monoclinic LuScTa$_{2}$O$_{8}$ in P2 | r2SCAN | bulk modulus 168 GPa